First-principles data

## (0 1 0) Hf1 N2 Ti1 Zr2 surface (space group Amm2), 3.8 Å film
PBEsol results
electronic density of states near the Fermi level (within about 0.2 eV): 0.904 states/eV per atom

## Al6 Fe1 Zn2 (space group P-62m), Zn_Al (q = 0) (13-fold site), 27-atom cell, from the pure elements
MACE-MPA-0 (machine-learned potential) results
E_f: 0.17 eV

## Mg1 Rh1 Y2 (space group P4/mmm), Vac_Rh (q = 0), 32-atom cell
N12 results
electronic density of states near the Fermi level (within about 0.4 eV): 0.815 states/eV per atom

## Ca4 Pd1 Pt2, (0001) surface slab, about 8 Å thick (on the ordered crystal's own axes)
mBEEF results
work function: 2.54 eV